First-principles data

crystal, space group, method, remark, alloy formation enthalpy from the F-43m parent compounds CdS and CdSe [meV/atom]
Cd4SSe3, P-43m, MS2, doubtful: it includes the strain energy of another functional's geometry, 4.963